DFT results

According to DFT-r2SCAN, Lu3YMg2Cd2 in P-4m2 has a magnetization M of 0.00 μB/atom.

At the DFT-r2SCAN level, Th₄Pa₃Ru₃ in Cmcm, #63 (remark: the magnetic order is undecided) shows a magnetization M of 0.11 μB/atom.

According to DFT-r2SCAN, BeSi(PO₄)₂ in C2, #5 has a magnetization M of 0.00 μB/atom.

At the DFT-PBE level, SrPd₄Sn₂ in I4/mcm, #140 shows a magnetization M of 0.00 μB/atom.

At the DFT-PBEsol level, Pb₂TiVO₆ in I4mm, #107 shows a magnetization M of 0.00 μB/atom.

According to r2SCAN+rVV10, Eu₂PO₃N in P2₁/m, #11 has a magnetization M of 2.00 μB/atom.

At the DFT-r2SCAN level, BiCu3Co4O12 in Im-3 shows a magnetization M of 0.00 μB/atom.

At the DFT-r2SCAN level, Ti₂CrC₃ in P3̄m1, #164 shows a magnetization M of 0.00 μB/atom.